[r²SCAN+SOC + Boltzmann transport with a constant mean free path] CaIr3Si7 (calcium iridium silicide) (space group R-3c), after r2SCAN structural relaxation (remark: not checked against measurements): transverse orbital magnetoresistance Δρ/ρ (averaged over three axes, with field times mean free path at 100 T nm) = 1.9 %, transverse orbital magnetoresistance Δρ/ρ (averaged over three axes, with field times mean free path at 1000 T nm) = 46 %, longitudinal orbital magnetoresistance Δρ/ρ (averaged over three axes, with field times mean free path at 100 T nm) = 0.79 %, longitudinal orbital magnetoresistance Δρ/ρ (averaged over three axes, with field times mean free path at 1000 T nm) = 20 %
[r²SCAN+SOC + Boltzmann transport with a constant mean free path] skutterudite LaRu4P12, after r2SCAN structural relaxation (remark: not checked against measurements): transverse orbital magnetoresistance Δρ/ρ (averaged over three axes, with field times mean free path at 100 T nm) = 0.90 %, transverse orbital magnetoresistance Δρ/ρ (averaged over three axes, with field times mean free path at 1000 T nm) = 29 %, longitudinal orbital magnetoresistance Δρ/ρ (averaged over three axes, with field times mean free path at 100 T nm) = 0.49 %, longitudinal orbital magnetoresistance Δρ/ρ (averaged over three axes, with field times mean free path at 1000 T nm) = 15 %